Simulation summary

Within HSE06 hybrid DFT, SrFeNb2N4 (Cmcm) is found to have a computed band gap of 0.00 eV.

Within r²SCAN+rVV10, SrZn3Sb3 (P63/m) is found to have a wavelength (dip in reflectance) of 710 nm and a reflectance (dip in reflectance) of 22 %.

Within r2SCAN meta-GGA, Mg4IrZn (I4/mcm) is found to have a computed band gap of 0.00 eV.

Ta2NbFe9 (R-3m) was studied in r2SCAN meta-GGA, where its mean Bader basin volume (Ta) equals 14.9 Å³, its mean Bader basin volume (Nb) equals 15.4 Å³ and its mean Bader basin volume (Fe) equals 12.5 Å³.

Y2GaGe (Amm2) was studied in r2SCAN meta-GGA, where its mean Bader charge (Y) equals 1.54 e, its mean Bader charge (Ga) equals -1.35 e and its mean Bader charge (Ge) equals -1.73 e.

ScCuAl2 (Cmcm) was studied in r2SCAN meta-GGA, where its energy of formation equals -0.48 eV/atom.

Within r2SCAN meta-GGA, Y2TaNi9 (P4/mmm) is found to have an energy of formation of -0.23 eV/atom.

CsMgGaF6 (Imma) was studied in r2SCAN meta-GGA, where its energy above hull equals 0.0 meV/atom, its cohesive energy equals 4.50 eV/atom and its density equals 4.21 g/cm³.

Ce2PuO4Te (P4/mmm) was studied in r²SCAN+U, where its interband ε2 (0.5 eV) equals 1.4, its interband ε2 (0.75 eV) equals 0.30, its interband ε2 (1 eV) equals 0.29, its interband ε2 (1.25 eV) equals 0.27, its interband ε2 (1.5 eV) equals 0.42 and its interband ε2 (2 eV) equals 1.1.

Within r2SCAN meta-GGA, Na3AmTa4O12 (Amm2) is found to have an energy of formation of -2.94 eV/atom.

Within r2SCAN meta-GGA, Ba3In2TeO9 (P-3m1) is found to have an electrons per atom (filled shells, Te 5s) of 0.7, a band centre from the valence band top (filled shells, Te 5s) of -9.79 eV, an electrons per atom (filled shells, Te 5p) of 1.2, a band centre from the valence band top (filled shells, Te 5p) of -5.80 eV, an electrons per atom (filled shells, O 2p) of 5.1 and a band centre from the valence band top (filled shells, O 2p) of -2.11 eV.

Within r2SCAN meta-GGA, AgAu5 (P4/mmm) is found to have a volume of 17.5 Å³/atom.

Mg2FeRuAs2 (C2/m) was studied in r2SCAN meta-GGA, where its largest spin moment within a sphere equals 2.82 μB.

Within HSE06 hybrid DFT, CoAl2F9 (C2/m) is found to have a sizes of the largest moments within atomic spheres (Co) of 3.26 μB.

Sc4SbAsTe2 (P2/m) was studied in r2SCAN meta-GGA, where its mean Bader basin volume (Sc) equals 12.1 Å³, its mean Bader basin volume (Sb) equals 37.2 Å³, its mean Bader basin volume (As) equals 32.4 Å³ and its mean Bader basin volume (Te) equals 38.1 Å³.

Sc12Ni6Bi (Im-3) was studied in r2SCAN meta-GGA, where its computed band gap with spin-orbit coupling equals 0.00 eV.